DFT results

Calculations on the C-Sr pair (C_O–Sr_Zr) in m-zirconium dioxide (charge -1, spin 1/2, on the O site with 3 Zr at a mean 2.09 Å, about C1 symmetry, nucleus: Zr with 6 O at 2.04 to 2.32 Å and 1 C at 2.27 Å, 2.27 Å from the atom with the most spin) with PBEsol on HSE06 geometries (remark: the sign means little, as η is near 1) yield a ⁹¹Zr quadrupole coupling constant CQ of 29.2 MHz.